Cs2TeI4 [I4/mmm, no. 139] | PBEsol | volume: 50.5 Å³ per atom